Computed values

Calculations on In substituting for Bi in Ag4SnBi (space group F-43m) (1 in 4) with r²SCAN+SOC (remark: doubtful: it includes the strain energy of another functional's geometry) yield a substitution energy E_sub of -0.35 eV.